Q: What does DFT (r2SCAN) give for SrCa(CO3)2 (space group R-3)?
A: The net spin moment is 0.00 μ_B/atom.

Task: estimate the DFT (r2SCAN) result for Tl23Hg(P2O7)6 (space group P1).
Answer: V/N 17.1 A^3/atom

Task: estimate the HSE06+D3 result for BaORb2Te (space group P2_12_12_1).
Answer: V/N 31.2 A^3/atom

Task: estimate the DFT (r2SCAN) result for the (111) surface of Sm2O3 (space group Ia-3).
Answer: specific surface energy 0.99 J m-2

Task: estimate the hybrid DFT (HSE06) result for Cs2NaTaTe4 (space group C2/c).
Answer: calculated band gap Eg 2.23 eV

Task: estimate the DFT (r2SCAN) result for CoHf2N4 (space group Fd-3m).
Answer: G-modulus 109 GPa and Young's modulus E 277 GPa

Q: What does DFT (r2SCAN) give for Pd2SiZn (space group Fm-3m)?
A: The V/N is 13.8 A^3/atom.

Q: What does r2SCAN+rVV10 give for beta-H2O4U?
A: The B0 is 41 GPa.